Computed values

r2SCAN+U predicts that monoclinic FePbLi4O6 in C2 has a hole effective mass at 10° from [101] of 2.8 m₀, a hole eff. mass (b direction) of 3.2 m₀ and a hole effective mass at 9° from [10−1] of 14 m₀.
r2SCAN+rVV10 predicts that CsHgPuSe3 in Cmcm has a hole eff. mass (c direction) of 0.53 m₀, an a-axis hole effective mass of 2.0 m₀ and a hole eff. mass (b direction) of 7.6 m₀.
r2SCAN+rVV10 predicts that monoclinic Nd2K3SbTe6 in C2/m has an effective hole mass along a direction 4° from the a axis of 1.0 m₀, a hole eff. mass (b direction) of 1.1 m₀ and a m_h* (4° from c*) of 9.8 m₀.
r2SCAN predicts that monoclinic Fr2TeO2F4 in C2/m has a hole eff. mass (b direction) of 2.2 m₀ and a hole effective mass at 19° from [101] of 8.5 m₀.
r2SCAN predicts that orthorhombic AlCuLa2S5 in Cmc21 has a hole eff. mass (b direction) of 0.53 m₀, an a-axis hole effective mass of 1.8 m₀ and a hole eff. mass (c direction) of 2.1 m₀.
r2SCAN+rVV10 gives monoclinic TiHfS6 in Pm an effective hole mass along a direction 2° from the a axis of 0.45 m₀, a hole eff. mass (b direction) of 0.83 m₀ and a m_h* (2° from c*) of 14 m₀.
r2SCAN predicts that NZP-type CaHf4P6O24 has an ab-plane hole mass of 8.8 m₀ and a hole eff. mass (c direction) of 38 m₀.
r2SCAN+rVV10 gives CaSn2P2 in P63/mmc an ab-plane hole mass of 0.77 m₀ and a hole eff. mass (c direction) of 0.15 m₀.